Calculated properties

We ran r²SCAN+U+rVV10 on Mn(OH)F in P-3m1 and found that its barrier height for layer gliding is 11.63 meV/Å^2 and its barrier height for layer gliding (at the higher-barrier gap where there are two) is 13.38 meV/Å^2.

We ran r²SCAN+rVV10 on the titanium sulfide Ti4S5 in P63/mmc and found that its barrier height for layer gliding is 3.30 meV/Å^2 and its barrier height for layer gliding (at the higher-barrier gap where there are two) is 3.30 meV/Å^2.

We ran r²SCAN+rVV10 on the potassium barium copper phosphide KBa8Cu8P8 in R3m and found that its barrier height for layer gliding is 0.23 meV/Å^2 and its barrier height for layer gliding (at the higher-barrier gap where there are two) is 0.23 meV/Å^2.

We ran r²SCAN+rVV10 on Hf2CS2 in P-3m1 and found that its barrier height for layer gliding is 3.82 meV/Å^2 and its barrier height for layer gliding (at the higher-barrier gap where there are two) is 3.82 meV/Å^2.

We ran r²SCAN+rVV10 on the lithium carbide LiC4 in R-3m and found that its barrier height for layer gliding is 6.27 meV/Å^2 and its barrier height for layer gliding (at the higher-barrier gap where there are two) is 6.27 meV/Å^2.

When the niobium selenide Nb2Se3 in P-62c is calculated with r²SCAN+rVV10, the barrier height for layer gliding is 0.28 meV/Å^2 and the barrier height for layer gliding (at the higher-barrier gap where there are two) is 0.28 meV/Å^2.

When CaAu(BF4)F6 in R-3 is calculated with r²SCAN+rVV10, the barrier height for layer gliding is 1.68 meV/Å^2 and the barrier height for layer gliding (at the higher-barrier gap where there are two) is 1.68 meV/Å^2.

When Ti2PTe2 in P-3c1 is calculated with r²SCAN+rVV10, the barrier height for layer gliding is 0.32 meV/Å^2 and the barrier height for layer gliding (at the higher-barrier gap where there are two) is 0.32 meV/Å^2.

When aluminium sulfide in P31c is calculated with vdW-DF3-opt2, the barrier height for layer gliding is 0.44 meV/Å^2 and the barrier height for layer gliding (at the higher-barrier gap where there are two) is 0.44 meV/Å^2.

We ran r²SCAN+rVV10 on intermetallic Ra2Pt in P-3m1 and found that its barrier height for layer gliding is 0.77 meV/Å^2 and its barrier height for layer gliding (at the higher-barrier gap where there are two) is 0.77 meV/Å^2.

We ran optB86b-vdW on Cs2La2AsS2 in R-3m and found that its barrier height for layer gliding is 0.00 meV/Å^2 and its barrier height for layer gliding (at the higher-barrier gap where there are two) is 0.00 meV/Å^2.

When Hf2GeTe2 in P-3c1 is calculated with r²SCAN+rVV10, the barrier height for layer gliding is 0.34 meV/Å^2 and the barrier height for layer gliding (at the higher-barrier gap where there are two) is 0.34 meV/Å^2.

When the gallium aluminum sulfide GaAlS3 in R3m is calculated with r²SCAN+rVV10, the barrier height for layer gliding is 1.99 meV/Å^2.

We ran r²SCAN+rVV10 on the gallium chromium sulfide GaCrS3 in P31c and found that its barrier height for layer gliding is 0.49 meV/Å^2.

When intermetallic CsRbHg in R3m is calculated with vdW-DF-cx, the barrier height for layer gliding is 0.67 meV/Å^2 and the barrier height for layer gliding (at the higher-barrier gap where there are two) is 0.67 meV/Å^2.

We ran r²SCAN+rVV10 on Si3Te4 in R-3m and found that its barrier height for layer gliding is 2.46 meV/Å^2 and its barrier height for layer gliding (at the higher-barrier gap where there are two) is 2.46 meV/Å^2.

When GaSiS in R-3m is calculated with r²SCAN+rVV10, the barrier height for layer gliding is 1.70 meV/Å^2.

We ran r²SCAN+rVV10 on Cs2AuH2 in I4/mmm and found that its barrier height for layer gliding is 0.73 meV/Å^2 and its barrier height for layer gliding (at the higher-barrier gap where there are two) is 0.73 meV/Å^2.

When 2H-molybdenum disulphide in P63/mmc is calculated with rev-vdW-DF2, the barrier height for layer gliding is 2.55 meV/Å^2 and the barrier height for layer gliding (at the higher-barrier gap where there are two) is 2.55 meV/Å^2.

When CuAl3Si2O9 in Cm is calculated with r²SCAN+U+rVV10, the barrier height for layer gliding is 2.02 meV/Å^2 and the barrier height for layer gliding (at the higher-barrier gap where there are two) is 2.02 meV/Å^2.

When Ta3MoS8 in Ama2 is calculated with r²SCAN+rVV10, the barrier height for layer gliding is 0.13 meV/Å^2 and the barrier height for layer gliding (at the higher-barrier gap where there are two) is 0.13 meV/Å^2.

When lithium monoboride in R-3m is calculated with r²SCAN+D4, the barrier height for layer gliding is 1.28 meV/Å^2 and the barrier height for layer gliding (at the higher-barrier gap where there are two) is 1.28 meV/Å^2.

We ran rev-vdW-DF2 on MgAsTe2Br in R-3m and found that its barrier height for layer gliding is 1.15 meV/Å^2 and its barrier height for layer gliding (at the higher-barrier gap where there are two) is 2.65 meV/Å^2.

We ran r²SCAN+rVV10 on Ba2Ir in P63/mmc and found that its barrier height for layer gliding is 0.43 meV/Å^2 and its barrier height for layer gliding (at the higher-barrier gap where there are two) is 0.43 meV/Å^2.

When WTeSe in P31c is calculated with rev-vdW-DF2, the barrier height for layer gliding is 0.23 meV/Å^2 and the barrier height for layer gliding (at the higher-barrier gap where there are two) is 0.23 meV/Å^2.

When Sb2TeSe2 in P-3c1 is calculated with r²SCAN+D4, the barrier height for layer gliding is 2.10 meV/Å^2 and the barrier height for layer gliding (at the higher-barrier gap where there are two) is 2.10 meV/Å^2.

We ran r²SCAN+rVV10 on silicon ditelluride in P21/c and found that its barrier height for layer gliding is 4.89 meV/Å^2 and its barrier height for layer gliding (at the higher-barrier gap where there are two) is 4.89 meV/Å^2.

When the tantalum selenide TaSe in R-3m is calculated with r²SCAN+rVV10, the barrier height for layer gliding is 1.56 meV/Å^2 and the barrier height for layer gliding (at the higher-barrier gap where there are two) is 1.56 meV/Å^2.

We ran r²SCAN+rVV10 on the cobalt palladium tantalum selenide Co2PdTa4Se12 in C2/m and found that its barrier height for layer gliding is 3.58 meV/Å^2 and its barrier height for layer gliding (at the higher-barrier gap where there are two) is 3.58 meV/Å^2.

We ran r²SCAN+rVV10 on 2H-MoTe2 in P63/mmc and found that its barrier height for layer gliding is 3.79 meV/Å^2 and its barrier height for layer gliding (at the higher-barrier gap where there are two) is 3.79 meV/Å^2.

When bismuth arsenide in R-3c is calculated with r²SCAN+rVV10, the barrier height for layer gliding is 1.21 meV/Å^2 and the barrier height for layer gliding (at the higher-barrier gap where there are two) is 12.60 meV/Å^2.

We ran r²SCAN+rVV10 on the niobium selenide Nb2Se in P4/nmm and found that its barrier height for layer gliding is 8.78 meV/Å^2 and its barrier height for layer gliding (at the higher-barrier gap where there are two) is 8.78 meV/Å^2.